First-principles data

We ran r²SCAN on a (010)-oriented surface of NaBe4P3 in Cmcm, orthorhombic and found that its surface formation energy is 0.45 J/m².
We ran r²SCAN on a (211)-oriented surface of FeHfTe in F-43m, cubic (NSP calculation) (remark: may be polar) and found that its surface formation energy is 1.82 J/m².
When a (110)-oriented surface of Ca2ZnN2 in I4/mmm, tetragonal is calculated with r²SCAN, the surface formation energy is 0.69 J/m².
When a (100)-oriented surface of nickel orthosilicate in Fd-3m, cubic is calculated with r²SCAN, the surface formation energy is 1.55 J/m².